DFT results

Formula, Functional, κ_Eck at 100 °C for the highest-lying TS, κ_Eck at 200 °C for the highest-lying TS, κ_Eck at 300 °C for the highest-lying TS, κ_Eck at 400 °C for the highest-lying TS
homogeneous gas-phase protolytic reaction between Sn(CH₃)₄ and CH₃SH producing Sn(CH₃S)(CH₃)₃ and CH₄, ωB97M-V//ωB97X-D3(BJ), 5, 2.4, 1.8, 1.5
the gas-phase ligand exchange TaH3Cp2 + Al(CH3)3 → TaH2(CH3)Cp2 + AlH(CH3)2, ωB97M-V//ωB97X-D3(BJ), 1.1, 1, 1, 1
exchange reaction SiH₂Br₂(g) + AlH₃(g) → SiH₃Br(g) + AlH₂Br(g), ωB97M-V//ωB97X-D3(BJ), 1, 1, 1, 1
gas-phase ligand exchange SiH(N(CH3)2)3 + Al(CH3)3 → SiH(CH3)(N(CH3)2)2 + Al(N(CH3)2)(CH3)2, ωB97M-V//ωB97X-D3(BJ), 1, 1, 1, 1